First-principles data

crystal & symmetry & system & theory & remark & result \\
\hline
L21 ZrPd$_{2}$Al & - & (001)-plane biaxial strain: +3%, cell clamped out of plane & r2SCAN & without LO-TO splitting & top optical phonon 225 cm-1 \\
InAl4AsSb4 & R3m & - & r2SCAN+SOC & doubtful: it includes the strain energy of another functional's geometry & energy of formation -0.30 eV/atom \\
Sn2PbSi & P3m1 & at 3 GPa & r2SCAN & without LO-TO splitting & top optical phonon 430 cm-1 \\
Ta$_{2}$AlCo$_{5}$ & C222, orthorhombic & +1.2% axial strain in the [100] direction & EAM (force field) & - & volume 13.0 Å³/atom \\
NbPdSi & P6$_{3}$/mmc, hexagonal & - & optB86b-vdW & - & energy of formation -0.48 eV/atom \\
BaCaZnSb$_{2}$ & Cmc2$_{1}$, orthorhombic & - & PET-OMat-S (machine-learned potential) & - & lowest optical phonon at the zone centre (negative if imaginary) 46.37 cm⁻¹; mean lattice thermal conductivity at 300 K 1.391 W/(m K); mean lattice thermal conductivity at 300 K with a single isotope of each element 1.401 W/(m K) \\
Bi4As2Se3S & Cm & - & SevenNet-l3i5 (machine-learned potential) & - & transverse speed of sound in a polycrystal 1.106 km/s; elastic Debye temperature 119.4 K \\
Zn$_{3}$Se$_{2}$Te & I$\bar{4}$m2, tetragonal & - & SCAN & - & mean electron mass 0.11 m_e \\